Calculated properties

1. Ba3CaRu2O9 (space group P-3m1, trigonal): r²SCAN n-type DOS effective mass 5.0 mₑ, effective density of states in the conduction band at room temperature 2.8e+20 per cm³, energy separation to the next conduction band of the same spin 0.18 eV, mh 3.2 mₑ, hole DOS mass mdh 8.6 mₑ, effective DOS Nv (T = 300 K) 6.3e+20 per cm³
2. MgFe4(PO4)4 (space group P-1, triclinic): r2SCAN+U iron 3d occupation number per atom 5.9, occupied Fe 3d band centre relative to the VBM -4.86 eV, phosphorus 3p occupation number per atom 1.0, occupied P 3p band centre relative to the VBM -6.14 eV, oxygen 2p occupation number per atom 5.1, occupied O 2p band centre relative to the VBM -4.00 eV
3. Li2NpSnSe4 (space group P2/m, monoclinic): r²SCAN neptunium 6d occupation number per atom 2.3, neptunium 5f occupation number per atom 4.0, occupied Np 5f band centre relative to the VBM -1.64 eV, tin 5s occupation number per atom 1.9, occupied Sn 5s band centre relative to the VBM -5.54 eV, tin 5p occupation number per atom 1.7
4. La2MnInSe5 (space group Cmc21, orthorhombic): r2SCAN+rVV10 DOS(EF) 0.040 per eV per atom
5. Y3Pt2Au (space group Cmmm, orthorhombic): r²SCAN volume-normalized absorption cross section of a small nanosphere in water (400–700 nm) 28 μm²/μm³, volume-normalized absorption cross section of a small nanosphere in water (700–1350 nm) 8.5 μm²/μm³
6. AgBi2S4 (space group Fd-3m): r2SCAN+rVV10 mean Bader basin volume V_Bader of Ag 22.1 Å³, mean Bader basin volume V_Bader of Bi 21.3 Å³, mean Bader basin volume V_Bader of S 28.4 Å³
7. MgIr3B (space group R-3m, rhombohedral): r²SCAN plasma frequency ωp 3.80 eV, rms band velocity at the Fermi level 3.61 ×10⁵ m/s, ρ·λ 13.5 ×10⁻¹⁶ Ω m², plasma frequency along the direction where it is lowest 3.51 eV, maximum plasma frequency 3.94 eV, resistivity–mean free path product along the best axis 13.2 ×10⁻¹⁶ Ω m²
8. SrCaPt2Sn4 (space group Amm2, orthorhombic): r²SCAN bare Drude plasma energy 4.56 eV, unscreened plasma energy (minimum over polarisation directions) 4.30 eV, ħω of the lowest plasmon 13.00 eV, αs (opaque sample) 45 %, T_vis of a 10 nm film 27 %, width of the photon-energy range with hyperbolic dispersion 0.00 eV
9. Y2InGa3 (space group Fmmm, orthorhombic): r²SCAN reflectivity for light of wavelength 450 nm 45 %, reflectivity for light of wavelength 550 nm 48 %, reflectivity for light of wavelength 633 nm 49 %, reflectivity for light of wavelength 650 nm 50 %
10. TaNb2Ru5 (space group Pbam, orthorhombic): r²SCAN L* 81, color coordinate a* -1, b* value -2, metric chroma C*ab 2
11. Ca2P2S6 (space group P21/c, monoclinic): r²SCAN CBM effective mass 1.70 mₑ
12. CdThTeO6 (space group P-31c, trigonal): r²SCAN r2SCAN band gap before spin-orbit correction 3.52 eV